Computed values

At the DFT (PBEsol) level, PtBaTe in P63/mmc, No. 194 shows a volume of 28.3 Å³ per atom.

At the r2SCAN meta-GGA level, scheelite-type WBaO4 in I41/a, No. 88 (-3% biaxial strain in the (001) plane) shows a volume of 16.4 Å³ per atom.